Q: What does r²SCAN+rVV10 give for P4/mbm Nb3Si2(110) on I4/m Ba2CaWO6(112) (remark: this method failed a lab check: work of separation)?
A: The work of separation is 2.28 J/m^2.

Q: What does r²SCAN+rVV10 give for P63/mmc Hf2S(0001) on P42/mnm GeO2(100) (remark: this method failed a lab check: work of separation)?
A: The work of separation is 5.59 J/m^2.

Task: estimate the r²SCAN+rVV10 result for tetragonal Sr$_{2}$TiO$_{4}$(110) on top of rhombohedral Al$_{2}$O$_{3}$(01$\bar{1}$2).
Answer: work of separation 1.74 J/m^2, shortest interatomic distance across the interface 1.81 Å and interfacial dipole shift -1.06 eV

Task: estimate the r²SCAN+rVV10 result for cubic InAs(110) on top of spinel ZnRh$_{2}$O$_{4}$(110).
Answer: work of separation 2.13 J/m^2, shortest interatomic distance across the interface 2.12 Å and interfacial dipole shift -0.839 eV

Q: What does r²SCAN+rVV10 give for bcc Na(110) on top of monoclinic NbAs$_{2}$(10$\bar{1}$), lattice match 3?
A: The work of separation is 1.24 J/m^2, the shortest interatomic distance across the interface is 2.82 Å and the Φ(Na) − Φ(NbAs$_{2}$) is -2.12 eV.

Task: estimate the r²SCAN+rVV10 result for V(110)/bixbyite-structured Sc$_{2}$O$_{3}$(110) (remark: this method failed a lab check: a work of adhesion's change between two substrates).
Answer: work of separation 2.00 J/m^2, effective work of adhesion min(W$_{sep}$, 2γ_metal) 2.00 J/m^2 and wetting angle 108 deg

Task: estimate the r²SCAN+rVV10 result for monoclinic Cu$_{2}$GeS$_{3}$(010) on top of cubic BaSnO$_{3}$(110).
Answer: work of separation 1.07 J/m^2, shortest interatomic distance across the interface 1.66 Å and interfacial dipole shift 0.550 eV

Q: What does r²SCAN+rVV10 give for cubic Ca(100) on top of orthorhombic Ca$_{2}$Ge(001) (remark: this method failed a lab check: work of separation)?
A: The work of separation is 0.967 J/m^2.

Q: What does r²SCAN+rVV10 give for F-43m AlP(110) on R-3m KLaO2(0001), fit 4?
A: The work of separation is 0.252 J/m^2, the shortest interatomic distance across the interface is 3.29 Å and the interfacial dipole shift is 2.56 eV.

Q: What does r²SCAN+rVV10 give for In(101)/W-ended tungsten carbide-structured WC(0001)?
A: The work of separation is 2.85 J/m^2, the effective work of adhesion min(W$_{sep}$, 2γ_metal) is 1.03 J/m^2, the wetting angle is 0 deg and the interfacial distance is 2.44 Å.

Q: What does r²SCAN+rVV10 give for orthorhombic FeP$_{2}$(010) on top of hexagonal MoTe$_{2}$(0001)?
A: The work of separation is 0.335 J/m^2, the shortest interatomic distance across the interface is 3.35 Å and the interfacial dipole shift is 0.409 eV.

Task: estimate the r²SCAN+rVV10 result for NaCl-type HoAs(100) on top of cubic HfPdSn(100) (remark: this method failed a lab check: work of separation).
Answer: work of separation 1.52 J/m^2